Crystal, Symmetry, Method, Volume [Å3/atom]
rhombohedral RbK3TiS4, R3m, HSE06, 40